Simulation summary

formula & system & theory & remark & result \\
\hline
protonolysis reaction SiH₂FN(CH₃)₂(g) + HF(g) → SiHF₂N(CH₃)₂(g) + H₂(g) & - & CCSD(T)//ωB97X-D3(BJ) & - & reaction enthalpy at 298 K -145.5 kJ/mol \\
the gas-phase ligand exchange WO2Cl2 + Al(N(CH3)2)3 → WO2(N(CH3)2)Cl + Al(N(CH3)2)2Cl & - & ωB97M-V//ωB97X-D3(BJ) & not checked against measurements & reaction enthalpy at 298 K -73.7 kJ/mol; Gibbs energy of reaction at 100 °C and 1 bar -81.3 kJ/mol; Gibbs energy of reaction at 200 °C and 1 bar -83.2 kJ/mol; Gibbs energy of reaction at 300 °C and 1 bar -85.0 kJ/mol; Gibbs energy of reaction at 400 °C and 1 bar -86.9 kJ/mol \\
oxidative addition reaction Ru(CH₂CHCHCH₂)(CO)₂ + CH₄ → RuH(CH₂CHCHCH₂)(CH₃)(CO)₂ in the gas phase & - & r2SCAN-D4//ωB97X-D3(BJ) & the same calculation in ωB97M-V missed its lab check on transition metals' reaction enthalpies; a species has a lower, rearranged form; the path may end in a higher isomer of the product & reaction enthalpy at 298 K 33.0 kJ/mol \\
gas-phase ligand exchange between PtF₆ and BCl₃ to form PtClF₅ and BCl₂F & - & CCSD(T)//ωB97X-D3(BJ) & not checked against measurements; strong spin-orbit coupling is left out & reaction enthalpy at 298 K -141.6 kJ/mol \\
gas-phase protolysis Ni(CH2CHCH2)Cp + PH3 → Ni(CH2CHCH2)(PH2) + CpH & - & CCSD(T)//ωB97X-D3(BJ) & the same calculation in ωB97M-V missed its lab check on transition metals' reaction enthalpies; a large T1 diagnostic & reaction enthalpy at 298 K 165.9 kJ/mol \\
gas-phase reaction Sb(N(CH₃)₂)3 + H → Sb(CH₃NCH₂)(N(CH₃)₂)2 + H₂ & - & PW6B95-D3(BJ)//ωB97X-D3(BJ) & - & reaction enthalpy at 298 K -62.4 kJ/mol \\
gas-phase ligand exchange between TiHF₃ and BH₃ to form TiH₂F₂ and BH₂F & - & r2SCAN-D4//ωB97X-D3(BJ) & not checked against measurements & reaction enthalpy at 298 K 78.5 kJ/mol \\
the gas-phase protolysis Ta(OH)Br4 + H2O → Ta(OH)2Br3 + HBr & - & r2SCAN-D4//ωB97X-D3(BJ) & the same calculation in ωB97M-V missed its lab check on transition metals' reaction enthalpies & reaction enthalpy at 298 K -12.7 kJ/mol \\
the gas-phase protolysis RhH(CO)4 + HBr → RhBr(CO)4 + H2 & - & PBE0-D3(BJ)//ωB97X-D3(BJ) & the same calculation in ωB97M-V missed its lab check on transition metals' reaction enthalpies & reaction enthalpy at 298 K -13.9 kJ/mol \\
oxidative addition reaction RhCl₃ + GeH₄ → RhH(GeH₃)Cl₃ in the gas phase & - & CCSD(T)//ωB97X-D3(BJ) & the same calculation in ωB97M-V missed its lab check on transition metals' reaction enthalpies; a ground state's spin is unsure; a species has a lower, rearranged form & reaction enthalpy at 298 K -97.2 kJ/mol \\
gas-phase ligand exchange between HfF₄ and SiH(CH₃)₃ to form HfHF₃ and SiF(CH₃)₃ & - & PW6B95-D3(BJ)//ωB97X-D3(BJ) & not checked against measurements & reaction enthalpy at 298 K 60.4 kJ/mol \\
gas-phase protolysis Rh(hfac)(CO)2 + (CH3)2NNH2 → Rh(CH3N(CH3)NH)(CO)2 + Hhfac & Hhfac: hexafluoroacetylacetone (enol), hfac: hexafluoroacetylacetonate & r2SCAN-D4//ωB97X-D3(BJ) & the same calculation in ωB97M-V missed its lab check on transition metals' reaction enthalpies & reaction enthalpy at 298 K 57.9 kJ/mol \\
the gas-phase protolysis WH2Cp2 + (CH3)2NNH2 → WH(CH3N(CH3)NH)Cp2 + H2 & - & PBE0-D3(BJ)//ωB97X-D3(BJ) & the same calculation in ωB97M-V missed its lab check on transition metals' reaction enthalpies & reaction enthalpy at 298 K 46.7 kJ/mol \\
the gas-phase protolysis Sn(NH2)3Cl + NH3 → Sn(NH2)4 + HCl & - & CCSD(T)//ωB97X-D3(BJ) & - & reaction enthalpy at 298 K 87.6 kJ/mol \\
the gas-phase protolysis TaF3I2 + HI → TaF2I3 + HF & - & PBE0-D3(BJ)//ωB97X-D3(BJ) & the same calculation in ωB97M-V missed its lab check on transition metals' reaction enthalpies & reaction enthalpy at 298 K 30.7 kJ/mol \\
the gas-phase ligand exchange SiH(N(CH3)2)3 + GeH4 → SiH2(N(CH3)2)2 + GeH3N(CH3)2 & - & r2SCAN-D4//ωB97X-D3(BJ) & not checked against measurements & reaction enthalpy at 298 K 74.2 kJ/mol \\
the gas-phase oxidative addition MoBr4 + HI → MoHBr4I & - & PBE0-D3(BJ)//ωB97X-D3(BJ) & the same calculation in ωB97M-V missed its lab check on transition metals' reaction enthalpies; a species has a lower, rearranged form & reaction enthalpy at 298 K 103.0 kJ/mol \\
reaction of CuI with Si₂Cl₆ to form Cu(SiCl₃) and SiCl₃I in the gas phase & - & PBE0-D3(BJ)//ωB97X-D3(BJ) & not checked against measurements & reaction enthalpy at 298 K 24.3 kJ/mol \\
gas-phase ligand exchange Ni(CH2CHCH2)Cp + SiH2I2 → NiCpI + SiH2ICH2CHCH2 & - & PW6B95-D3(BJ)//ωB97X-D3(BJ) & not checked against measurements & reaction enthalpy at 298 K -26.5 kJ/mol \\
protonolysis reaction BBrF₂(g) + HF(g) → BF₃(g) + HBr(g) & - & ωB97M-V//ωB97X-D3(BJ) & - & reaction enthalpy at 298 K -78.9 kJ/mol; Gibbs energy of reaction at 100 °C and 1 bar -76.0 kJ/mol; Gibbs energy of reaction at 200 °C and 1 bar -75.0 kJ/mol; Gibbs energy of reaction at 300 °C and 1 bar -74.0 kJ/mol; Gibbs energy of reaction at 400 °C and 1 bar -72.9 kJ/mol \\
protonolysis reaction SiF₄(g) + PH₃(g) → PH₂SiF₃(g) + HF(g) & - & CCSD(T)//ωB97X-D3(BJ) & - & reaction enthalpy at 298 K 135.1 kJ/mol \\
protonolysis reaction Pt(NH₂)₃F₃(g) + NH₃(g) → Pt(NH₂)₄F₂(g) + HF(g) & - & ωB97M-V//ωB97X-D3(BJ) & this method missed its lab check on transition metals' reaction enthalpies; spin-contaminated & reaction enthalpy at 298 K 3.7 kJ/mol; Gibbs energy of reaction at 100 °C and 1 bar 3.7 kJ/mol; Gibbs energy of reaction at 200 °C and 1 bar 3.3 kJ/mol; Gibbs energy of reaction at 300 °C and 1 bar 2.8 kJ/mol; Gibbs energy of reaction at 400 °C and 1 bar 2.1 kJ/mol \\
insertion reaction SiCl(CH₃)₃ + SiHCl → CH₃Si(CH₃)₂SiHCl₂ in the gas phase & - & r2SCAN-D4//ωB97X-D3(BJ) & - & reaction enthalpy at 298 K -190.0 kJ/mol \\
protonolysis reaction TiHCl₃(g) + H₂(g) → TiH₂Cl₂(g) + HCl(g) & - & PW6B95-D3(BJ)//ωB97X-D3(BJ) & the same calculation in ωB97M-V missed its lab check on transition metals' reaction enthalpies & reaction enthalpy at 298 K 187.7 kJ/mol \\
protonolysis reaction Sn(CH₃O)₃(CH₃)(g) + CH₃OH(g) → Sn(CH₃O)₄(g) + CH₄(g) & - & ωB97M-V//ωB97X-D3(BJ) & - & reaction enthalpy at 298 K -20.7 kJ/mol; Gibbs energy of reaction at 100 °C and 1 bar -13.0 kJ/mol; Gibbs energy of reaction at 200 °C and 1 bar -9.7 kJ/mol; Gibbs energy of reaction at 300 °C and 1 bar -6.1 kJ/mol; Gibbs energy of reaction at 400 °C and 1 bar -2.3 kJ/mol \\
gas-phase silylation Ir(hfac)(CO)2 + Si2H6 → Ir(SiH3)(CO)2 + SiH3OC(CF3)(CHC(CF3)(O)) & hfac: hexafluoroacetylacetonate & PBE0-D3(BJ)//ωB97X-D3(BJ) & not checked against measurements & reaction enthalpy at 298 K 91.1 kJ/mol \\
protonolysis reaction ScCl₃(g) + CH₃SH(g) → Sc(CH₃S)Cl₂(g) + HCl(g) & - & ωB97M-V//ωB97X-D3(BJ) & this method missed its lab check on transition metals' reaction enthalpies & reaction enthalpy at 298 K 74.8 kJ/mol; Gibbs energy of reaction at 100 °C and 1 bar 76.7 kJ/mol; Gibbs energy of reaction at 200 °C and 1 bar 77.8 kJ/mol; Gibbs energy of reaction at 300 °C and 1 bar 78.9 kJ/mol; Gibbs energy of reaction at 400 °C and 1 bar 79.9 kJ/mol \\
gas-phase ligand exchange CoCl2 + Al(N(CH3)2)3 → Co(N(CH3)2)Cl + Al(N(CH3)2)2Cl & - & r2SCAN-D4//ωB97X-D3(BJ) & not checked against measurements & reaction enthalpy at 298 K -17.2 kJ/mol \\
the gas-phase ligand exchange ScCl3 + Si(CH3)3(N(CH3)2) → Sc(N(CH3)2)Cl2 + SiCl(CH3)3 & - & PBE0-D3(BJ)//ωB97X-D3(BJ) & not checked against measurements & reaction enthalpy at 298 K 18.9 kJ/mol \\
gas-phase protolysis Sc(MeCp)3 + HCOOH → Sc(HCOO)(MeCp)2 + MeCpH & MeCpH: 1-methylcyclopentadiene & PW6B95-D3(BJ)//ωB97X-D3(BJ) & the same calculation in ωB97M-V missed its lab check on transition metals' reaction enthalpies & reaction enthalpy at 298 K -121.1 kJ/mol \\
gas-phase addition MoO2(acac)2 + BH3 → MoH(O)(BH2O)(acac)2 & acac: acetylacetonate & r2SCAN-D4//ωB97X-D3(BJ) & not checked against measurements & reaction enthalpy at 298 K -60.0 kJ/mol \\
the gas-phase ligand exchange VCl4 + SiH3N(CH3)2 → V(N(CH3)2)Cl3 + SiH3Cl & - & PBE0-D3(BJ)//ωB97X-D3(BJ) & not checked against measurements & reaction enthalpy at 298 K -58.2 kJ/mol \\